Calculations on the N2H4 adsorption complex on clean Rh(111) (adsorbed without dissociation, 1.01/nm²) with vdW-DF2 (remark: the same calculation in r2SCAN+rVV10 missed its lab check) yield an adsorption energy (negative if bound) of -1.03 eV.
With ωB97M-V//ωB97X-D3(BJ), we obtain for the dissociation of Hf(O)H⁻ into HfH and O⁻ in the gas phase (remark: not checked against measurements) a dissociation energy at 0 K of 7.63 eV.
Calculations on wurtzite-structure AlN containing 16.7 at.% zinc and 16.7 at.% titanium relative to total cations ((0001) thin film under -2% biaxial strain, one quasirandom Al32Zn8Ti8N48 supercell) with DFT-r2SCAN (remark: the same calculation in r2SCAN+rVV10 missed its lab check) yield an electromechanical coupling kt² of 2.9 %.
Calculations on vanadium- and nitrogen-doped tetragonal Hf0.5Zr0.5O2 (space group P42/nmc) with V on 6.25% of the cation sites and N on 3.12% of the anion sites (cell and ions relaxed to zero stress, single Hf15Zr15V2O62N2 SQS cell) with HSE06 on r2SCAN+rVV10 geometries (remark: the same calculation in r2SCAN+rVV10 missed its lab check) yield an energy relative to the polar Pca21 phase of 25.6 meV per formula unit.
Calculations on the reaction AlCpCl* → AlCl* + (Cp)* on Al-terminated Al3Ti(110) with harmonic transition-state theory on r2SCAN+rVV10//rev-vdW-DF2 (remark: the same calculation in rev-vdW-DF2 missed its lab check on barriers) yield a log10 of the forward rate constant in s⁻¹ (200 °C) of 6.5, a log10 of the forward rate constant in s⁻¹ (300 °C) of 7.6, a log10 of the forward rate constant in s⁻¹ (400 °C) of 8.4 and a log10 of the backward rate constant in s⁻¹ (300 °C, per site at unit coverages) of 10.6.
Calculations on an O atom (bonded to 4 In; 3.98 Å from the defect) at an O vacancy (charge +2; the missing O was bonded to 4 In; nearest metals In at 2.2 Å, In at 2.4 Å, In at 2.4 Å, In at 2.7 Å and In at 4.0 Å) in amorphous In2O3 with LAK on r2SCAN geometries (remark: such values missed their lab check; a learned potential made the glass; the sign means little, as η is near 1) yield a quadrupole coupling C_Q of ¹⁷O of 0.69 MHz.
With ωB97X-D3(BJ), we obtain for gaseous Si(NH2)3⁺ (singlet, cation of: triamidosilicon) a zero-point energy of 2.203 eV.
With r2SCAN with a full core hole, we obtain for an O atom (neighbours Ga at 1.87 Å (which has 5 O), In at 2.13 Å (5 O), In at 2.16 Å (6 O), In at 2.51 Å (6 O)) in amorphous oxide with a metal composition of In:Ga:Zn = 3:1:1 (quenched structure 2, no defects, broadening of 1 eV, energy axis shifted so the ZnO peak matches experiment) (remark: not checked against measurements; a learned potential made the glass) a peak cross-section of the O K-edge absorption (1st of 3 peaks) of 1.07 Mb, a peak cross-section of the O K-edge absorption (2nd of 3 peaks) of 0.73 Mb and a peak cross-section of the O K-edge absorption (3rd of 3 peaks) of 0.37 Mb.
With HSE06 (partly with r2SCAN force constants) + T-matrix and Boltzmann transport, we obtain for a Fe substitutional on Sn in rutile tin(IV) oxide (isotropic average, defect density 1e20 cm-3, +1 charge state, 3 unpaired spins, electron-phonon scattering not included) (remark: the same calculation in r2SCAN missed its lab check on dopants that give free carriers; the defect's scattering is probably a little low; leaves out scattering by the defect's spin or reorientation; the change in the bonds probably reaches beyond the atoms calculated) a reduction of the lattice thermal conductivity at 300 K of 20 % and an added thermal resistivity at 300 K of 5.3 m K/kW.
With DFT-r2SCAN, we obtain for a N interstitial defect in monoclinic gallium sesquioxide (C1-symmetric defect at the 3-fold O site, q = 0) a bond length N-O (at the defect) of 1.328 Å and a net spin moment of 1 μB.
Calculations on orthorhombic Pca2_1 ZrO2 doped with Ge on 3.12% of the cation sites, with uncompensated vacancies on 1.56% of the O sites (unstressed, one Zr31GeO63 special quasi-random structure, single-domain, long axis labelled 1, positive 3 along the polarization relative to the fluorite parent phase) with DFT-HSE06 (remark: not checked against measurements) yield an elastic constant C11 of 333 GPa, an elastic constant C22 of 374 GPa, an elastic constant C33 of 368 GPa, an elastic constant C23 of 118 GPa, an elastic constant C13 of 91 GPa and an elastic constant C12 of 123 GPa.
With r2SCAN+rVV10, we obtain for a rearranged configuration of F-bearing a-HfO2 after HF adsorption at 5.0 molecules/nm² (cell area 1.20 nm²) (remark: a rebuilt layer, which a real surface needn't reach; from a provisional projection; one patch of a glass that a learned potential made) a mean ICOHP of the intact back bonds to Hf before the modification (lifted surface O bonded to 2 H of the added atoms) of -7.12 eV and a mean ICOHP of the intact back bonds to Hf after the modification (lifted surface O bonded to 2 H of the added atoms) of -3.75 eV.
Calculations on a Zn atom (bonded to 5 O at 2.02 to 2.37 Å) in amorphous In-Ga-Zn oxide (In:Ga:Zn = 2:1:1) (defect-free, quenched sample 6) with r2SCAN with semicore states (remark: such values missed their lab check; a learned potential made the glass) yield a quadrupole coupling C_Q of ⁶⁷Zn of -11.6 MHz.
With rev-vdW-DF2, we obtain for 3L-MoSe2 in the AbA/BcB/CaC configuration (registry given bottom first, anions in caps) (remark: not checked against measurements) a mean electrostatic potential at layer 2's atoms minus layer 1's (from the bottom) of -43.2 mV and a mean electrostatic potential at layer 3's atoms minus layer 2's (from the bottom) of -63.0 mV.
With transition-state theory on rev-vdW-DF2//r2SCAN+rVV10, we obtain for the reaction RuO4 → RuO3* + O* at a full inhibitor layer of HCOOH (bound by HCOOH → CHO2* + ½ H2; 6.7 per nm²) on clean copper (111) surface (1.48 nm² supercell, gas pressure 10 Pa) (remark: not checked against measurements; a surface atom is drawn up, over an unknown barrier; an unconfirmed saddle; the inhibitors move aside, over an unknown barrier; the product can fall back, so it assumes a further step that takes 1 s; with estimated vibrations) a log10 of the net rate per site in s⁻¹, ignoring competing reactions (150 °C) of -7.6, a log10 of the net rate per site in s⁻¹, ignoring competing reactions (250 °C) of -8.5 and a log10 of the net rate per site in s⁻¹, ignoring competing reactions (350 °C) of -9.1.
Calculations on the pre-reaction complex of the gas-phase reaction MoO2Cl2 + C6H5OH → MoO2(OC6H5)Cl + HCl (singlet; second reactant: a molecular model of a phenolic hydroxyl; surface modeled: an oxidised carbon mask, or a resist) with ωB97M-V//ωB97X-D3(BJ) (remark: not checked against measurements) yield an enthalpy at 298 K relative to the separated reactants of -33.7 kJ/mol.
With DFT-r2SCAN, we obtain for an In atom (neighbours O at 2.00, 2.11, 2.20 and 2.23 Å; H at 1.84 Å; nearest metal Zn at 3.17 Å; 1.84 Å from the defect) at an O vacancy holding two H (charge +2; as one H on metal and a hydroxyl; the missing O was bonded to 4 In; nearest metals In at 1.9 Å, In at 2.2 Å, In at 2.3 Å, In at 2.3 Å and Zn at 3.5 Å) in amorphous InZnO_x (In/Zn = 1/1) (remark: not checked against measurements; a learned potential made the glass; without the cell's charged background, about 0.2 eV higher per unit of positive charge; with the core hole its sign may differ) an initial-state In 1s binding-energy shift (relative to its element's mean in the defect-free film) of 0.44 eV and an initial-state In 1s binding-energy shift (relative to the same atom without the defect) of 0.38 eV.
With DFT-r2SCAN, we obtain for a Ga atom (bonded to 4 O; 2.98 Å from the defect) at an O vacancy holding one H (charge +1; as H on metal; the missing O was bonded to 2 In and 1 Ga; nearest metals Ga at 1.9 Å, In at 2.2 Å, In at 2.4 Å, Ga at 3.0 Å and Ga at 3.4 Å) in amorphous In-Ga oxide (In:Ga = 1:2) (remark: such values missed their lab check; a learned potential made the glass; the sign means little, as η is near 1) a quadrupole coupling C_Q of ⁷¹Ga of -13.6 MHz and a field-gradient asymmetry η of 0.95.
With DFT-r2SCAN, we obtain for [010](101) slip in platinum monosilicide (No. 62) (interplanar spacing at the slip plane 1.53 Å, lattice parameters b < a < c) (remark: not checked against measurements) a unstable stacking fault energy (also relaxed sideways) of 586 mJ/m² and a fraction of the slip at the energy's maximum (also relaxed sideways) of 0.68.
With r2SCAN+rVV10, we obtain for layered h-Al0.75Sc0.25N (constrained flat) with 12.5 cat.% Mg and charge-compensating nitrogen vacancies (4.17% of N sites) (cell and ions relaxed to zero stress, single Al30Sc12Mg6N46 SQS cell) a mean Bader charge of Al of 2.50 e, a mean Bader charge of Mg of 1.69 e, a mean Bader charge of Sc of 1.87 e and a mean Bader charge of N of -2.34 e.
Calculations on one HCl molecule in fluorosilicate glass (SiOF) with 7% F (modelled as Si36F8O68) (at one cell's lowest site, centred 3.23 Å from the nearest atom of the undisturbed glass, closest contact H to F 2.10 Å) with r2SCAN+rVV10 (remark: not checked against measurements; the glass is a bond-switching model) yield a solution energy (from the free gas, negative if bound) of -0.44 eV and a zero-point correction to the solution energy of 0.04 eV.
Calculations on the complex formed by a Ga substitutional on Si and a Sb substitutional on Si in zinc blende Si0.5Ge0.5 (No. 216) (alloy with ordered site occupancies, energetically preferred defect structure taken separately for each charge) with DFT-r2SCAN (remark: not checked against measurements) yield a relaxation volume (charge 0) of 16.4 Å³, a slope of the formation energy with tensile biaxial strain in the (001) plane (charge 0, minimum over orientations) of -113 meV/%, a slope of the formation energy with tensile biaxial strain in the (001) plane (charge 0, maximum over orientations) of -109 meV/%, a slope of the formation energy with tensile strain under uniaxial stress along [110] (charge 0, minimum over orientations) of -55 meV/% and a slope of the formation energy with tensile strain under uniaxial stress along [110] (charge 0, maximum over orientations) of -52 meV/%.
Calculations on the band of the Si-Cl stretch of Cl bonded to Si (mixed with the motion of the slab's own bonds; the lower in wavenumber of 2 such; 7 modes per cell) on Si(100)-(2×1), with one Cl on each dimer atom (1.2 nm² cell) with r2SCAN+rVV10 yield a mean length of the stretching bonds of 2.057 Å and a Cartesian force constant between the bond's two atoms (along the bond) of 14.9 eV/Å².
Calculations on the gas-phase reaction Fe(OAc)2 → Fe(OAc) + OAc with PBE0-D3(BJ) yield a Fe-O distance to the leaving ligand in the reactant of 2.051 Å, a total Wiberg-Mayer bond order to the leaving ligand of 0.55, a Bader charge on the leaving ligand in the reactant of -0.72 e and an electronic dissociation energy to unrelaxed fragments of 474 kJ/mol.
With B2GP-PLYP-D3(BJ)//ωB97X-D3(BJ), we obtain for the gas-phase dissociative ionization e⁻ + TeMe(NCO) → TeMe⁺ + NCO + 2 e⁻ (remark: not checked against measurements) a thermochemical threshold energy at 0 K of 10.95 eV.
Calculations on an unsupported (001) nanosheet comprising 6 cationic layers of m-ZrO2 (P21/c) (with 2 NH in place of 2 O per face in a 27 Å² surface unit cell) with r2SCAN+rVV10 (remark: not checked against measurements) yield a mean bond length of O bound to 3 cations (at the surface) of 2.09 Å and a mean Bader charge of O bound to 3 cations (at the surface) of -1.31 e.
Calculations on Pt(111) surface with DFT-PBEsol yield a work function of 5.81 eV.
Calculations on the gas-phase reaction Si(SiMe3)(OMe)3 → Si(OMe)3 + SiMe3 with a collision-limit estimate on CCSD(T)//PBE0-D3(BJ) (remark: not checked against measurements) yield a log10 of an upper bound on the high-pressure rate constant in s⁻¹ (200 °C) of -18.6, a log10 of an upper bound on the high-pressure rate constant in s⁻¹ (300 °C) of -12.0 and a log10 of an upper bound on the high-pressure rate constant in s⁻¹ (400 °C) of -7.4.
With r2SCAN+rVV10//rev-vdW-DF2, we obtain for the dissociation of adsorbed Al(N(CH3)3) into Al* and N(CH3)3* on Co(0001) (remark: this method puts whole depositions too far uphill) a reaction energy (each species adsorbed separately) of 0.41 eV.
Calculations on the gas-phase dissociative electron attachment e⁻ + SiEt3Cl → SiEt3 + Cl⁻ with ωB97M-V//ωB97X-D3(BJ) (remark: not checked against measurements) yield a thermochemical threshold energy at 0 K of 1.60 eV.
With LAK with a full core hole on r2SCAN geometries, we obtain for the mean spectrum of 32 random O atoms in amorphous oxide with a metal composition of In:Ga:Zn = 2:2:1 (no defects, spectrum broadened by 1 eV and calibrated in energy to the experimental ZnO peak) (remark: not checked against measurements; a learned potential made the glass) a peak cross-section of the O K-edge absorption (the only peak) of 0.91 Mb.
Calculations on a single Mo adatom at a close-packed step on Mo(110) with Co in every other edge site with DFT-PBEsol (remark: the same calculation in r2SCAN+rVV10 missed its lab check on barriers; the added element's arrangement is assumed) yield a hopping barrier on the upper terrace of 0.700 eV, a hopping barrier along the step's foot of 0.677 eV, a barrier for descending the step by exchange, from its upper edge of 0.325 eV and a Ehrlich-Schwoebel barrier by exchange (descent saddle less terrace saddle) of 0.030 eV.